{"formula": "Cs3Rb3ZnHg2Te3", "sg": "Imm2, No. 44", "xc": "LDA", "remark": "doubtful: it includes the strain energy of another functional's geometry", "energy relative to the composition-weighted average of CsRbHgTe and CsRbZnTe in their F-43m forms [meV per atom]": 0.079}